First-principles data

Within r²SCAN, a Si substitutional on As in ordered Cs1.5Na1.5As (space group R-3m, #166) (1 of 8 replaced) is found to have a net spin magnetization integrated over the cell of 1 μB.

A Cs substitutional on Sr (6-fold site) in Sr2RuAgO6 (space group R3, #146) (1 of 8 replaced) was studied in PBEsol, where its net spin magnetization integrated over the cell equals 3 μB and its largest atomic spin magnetic moment equals 0.747 μB.

Within PBEsol, a Sn substitutional on Ga (next to 8 Ga and 4 Mn) in Mn2Ga3 (space group P4/m, #83) (1 of 18 replaced) (remark: doubtful) is found to have a net spin magnetization integrated over the cell of 29.27 μB.

Within r2SCAN+rVV10, Mo substituting for Sn in alpha-SnS (space group Pnma) (1 in 16) (remark: doubtful: the moment doesn't fit the electron count, so bands are partly filled on this k-mesh) is found to have a net spin magnetization integrated over the cell of 3.667 μB and a largest atomic spin magnetic moment of 2.399 μB.

Within PBEsol, a neutral As vacancy (next to 2 Ga and 2 In) in In3Ga3P4As2 (space group Pmm2) (24-atom cell) (remark: doubtful) is found to have a net spin magnetization integrated over the cell of 0.469 μB and a largest atomic spin magnetic moment of 0.042 μB.

A vanadium substitutional on W in WMoSe2Te2 (space group P-3m1, #164) (1 of 6 replaced) was studied in RS-DDH (remark: doubtful), where its net spin magnetization integrated over the cell equals 0.500 μB and its largest atomic spin magnetic moment equals 0.566 μB.

Within RS-DDH, neutral Sr on the La site (site 1 of 2) in SrLa2ZrO6 (space group R3, #146) (70 atoms per supercell) is found to have a net spin magnetization integrated over the cell of 1 μB and a largest atomic spin magnetic moment of 0.132 μB.

Within r²SCAN, a Pd substitutional on Cu in AgCu2PS4 (space group Pmn21, #31) (25% Pd-doped) is found to have a net spin magnetization integrated over the cell of 1 μB and a largest atomic spin magnetic moment of 0.401 μB.

A F substitutional on N in pyrite-type palladium dinitride (1 of 32 replaced) was studied in r²SCAN, where its net spin magnetization integrated over the cell equals 1.995 μB and its largest atomic spin magnetic moment equals 0.820 μB.

Within r²SCAN, neutral Ga on the P site in GaAlPSb (space group P2/m, #10) (32 atoms per supercell) (remark: doubtful: the moment doesn't fit the electron count, so bands are partly filled on this k-mesh) is found to have a net spin magnetization integrated over the cell of 0.535 μB and a largest atomic spin magnetic moment of 0.068 μB.

A Zn substitutional on Ti in cubic strontium titanium trioxide (1 of 8 replaced) was studied in MS0 (remark: doubtful: the moment doesn't fit the electron count, so bands are partly filled on this k-mesh), where its net spin magnetization integrated over the cell equals 1.334 μB and its largest atomic spin magnetic moment equals 0.166 μB.

A neutral O interstitial in Ca3MnNiO6 (space group R-3c) (44-atom cell) was studied in r2SCAN+rVV10 (remark: not the ground state), where its net spin magnetization integrated over the cell equals 20 μB and its largest atomic spin magnetic moment equals 2.555 μB.

Within r2SCAN+D3(BJ)-ATM, a Ca substitutional on La in lanthanum stannate pyrochlore (1 of 8 replaced) (remark: doubtful: the moment doesn't fit the electron count, so bands are partly filled on this k-mesh) is found to have a net spin magnetization integrated over the cell of 0.779 μB and a largest atomic spin magnetic moment of 0.085 μB.

Within r2SCAN+rVV10, a neutral O vacancy in K3ReC4N4O2 (space group P-1) (28-atom cell) is found to have a net spin magnetization integrated over the cell of 2 μB.

Within PBEsol, Fe substituting for Al in La6Al2NO (space group Fm-3m) (1 in 8) (remark: doubtful) is found to have a net spin magnetization integrated over the cell of 2.423 μB.

Within PBEsol, S substituting for O (site 2 of 2) in Ta2VO6 (space group P42/mnm) (1 in 24) (remark: not the ground state; doubtful: the moment doesn't fit the electron count, so bands are partly filled on this k-mesh) is found to have a net spin magnetization integrated over the cell of 11.5 μB and a largest atomic spin magnetic moment of 1.955 μB.

A Ru substitutional on Ta (site 2 of 2) in anosovite-type tritantalum pentanitride (1 of 18 replaced) was studied in vdW-DF2, where its net spin magnetization integrated over the cell equals 2.995 μB and its largest atomic spin magnetic moment equals 1.708 μB.

Within r²SCAN, O substituting for F (next to 1 Ga) in MgAg2GaF7 (space group Imma) (1 in 28) is found to have a net spin magnetization integrated over the cell of 1 μB and a largest atomic spin magnetic moment of 0.351 μB.

A neutral C vacancy (5-fold site) in ordered Cs0.5Na0.5C (space group Pbcm, #57) (32 atoms per supercell) was studied in r²SCAN (remark: doubtful: a label or description may not fit the structure that was computed), where its net spin magnetization integrated over the cell equals 2 μB.

Within r²SCAN, an Al substitutional on Fe in Na2FeSe2 (space group Ibam, #72) (1 of 6 replaced) (remark: not the ground state) is found to have a net spin magnetization integrated over the cell of 19 μB and a largest atomic spin magnetic moment of 3.377 μB.

Within r2SCAN-L, a Sn substitutional on Bi in BiInMn2O6 (space group R3, #146) (1 of 4 replaced) is found to have a net spin magnetization integrated over the cell of 33 μB and a largest atomic spin magnetic moment of 4.194 μB.

A Bi substitutional on Ge (site 1 of 2) in YGe2NbO8 (space group I-4m2, #119) (1 of 6 replaced) was studied in LAK (remark: doubtful: the moment doesn't fit the electron count, so bands are partly filled on this k-mesh), where its net spin magnetization integrated over the cell equals 0.778 μB and its largest atomic spin magnetic moment equals 0.133 μB.

Within PBEsol, C substituting for O in ilmenite CdSnO3 (space group R-3) (1 in 24) is found to have a net spin magnetization integrated over the cell of 2 μB and a largest atomic spin magnetic moment of 0.964 μB.

A Li substitutional on Ni (6-fold site) in Ni2Mo3O8 (space group P63mc, #186) (1 of 4 replaced) was studied in PBEsol, where its net spin magnetization integrated over the cell equals 6.973 μB.

A neutral As vacancy (8-fold site) in BaSrZnAs2 (space group Cmc21) (30-atom cell) was studied in r2SCAN+D4, where its net spin magnetization integrated over the cell equals 1 μB and its largest atomic spin magnetic moment equals 0.113 μB.

Mo substituting for Zr in SrZrO3 (space group Pnma) (25% Mo) was studied in AM05 (remark: doubtful: the moment doesn't fit the electron count, so bands are partly filled on this k-mesh), where its net spin magnetization integrated over the cell equals 1.833 μB and its largest atomic spin magnetic moment equals 1.263 μB.

Within WC, an Au substitutional on Si in Bi2Si3O9 (space group P63/m, #176) (1 of 6 replaced) is found to have a net spin magnetization integrated over the cell of 1 μB and a largest atomic spin magnetic moment of 0.309 μB.

Within MS2, Au substituting for Ge in GeS2 (space group I-42d) (1 in 10) is found to have a net spin magnetization integrated over the cell of 1 μB and a largest atomic spin magnetic moment of 0.111 μB.

A Si substitutional on Sb (3-fold site) in stibnite diantimony trisulfide (1 of 16 replaced) was studied in LDA, where its net spin magnetization integrated over the cell equals 1 μB and its largest atomic spin magnetic moment equals 0.532 μB.

Within PBEsol, a F substitutional on O (5-fold site) in orthorhombic perovskite ytterbium orthochromite (1 of 24 replaced) (remark: doubtful; 4f moments left out) is found to have a net spin magnetization integrated over the cell of 24.49 μB and a largest atomic spin magnetic moment of 2.951 μB.

A neutral Rh interstitial in half-Heusler HfRhAs (space group F-43m, #216) (24 atoms per supercell) was studied in WC, where its net spin magnetization integrated over the cell equals 1.074 μB and its largest atomic spin magnetic moment equals 0.445 μB.

Within r2SCAN+D3(BJ), N substituting for O in Ca4OCl6 (space group P63mc) (1 in 4) is found to have a net spin magnetization integrated over the cell of 1 μB and a largest atomic spin magnetic moment of 0.791 μB.